DFT results

HSE06 run on Zr6PtSb2 (P31m, #157), Pb incorporated on the Sb sublattice, substituted fraction x = 1/12 finished: DOS near E_F (about ±0.4 eV) = 0.508 states/eV per atom
SOGGA run on Pd12InSb3 (P4/mmm) finished: DOS near E_F (about ±0.4 eV) = 0.451 states/eV per atom
r²SCAN run on Pd16Se7 (I-43m, #217), Mn incorporated on the Pd sublattice (6-fold site), substituted fraction x = 1/32 finished: DOS near E_F (about ±0.4 eV) = 0.522 states/eV per atom, DOS spin polarization near E_F = 1.36 %, total spin magnetic moment of the cell = 4.845 μ_B, highest spin moment of any atom = 4.363 μ_B
r²SCAN+SOC run on Ta8Ge5 (R-3m, #166), Sn incorporated on the Ge sublattice (12-fold site), substituted fraction x = 1/10 finished: DOS near E_F (about ±0.4 eV) = 0.548 states/eV per atom
vdW-DF2 run on Zr2RuPt3Si4 (P-4m2) finished: DOS near E_F (about ±0.4 eV) = 0.341 states/eV per atom
HSE06 run on ThRuSi3 (I4mm, #107) finished: DOS near E_F (about ±0.4 eV) = 0.281 states/eV per atom
r²SCAN run on Mg2ScPd (Cmcm, #63) finished: DOS near E_F (about ±0.4 eV) = 0.598 states/eV per atom
rev-vdW-DF2 run on NbW3Se6Te2 (P3m1, #156), As incorporated on the Te sublattice (site 1 of 2), substituted fraction x = 1/6 finished: DOS near E_F (about ±0.4 eV) = 0.419 states/eV per atom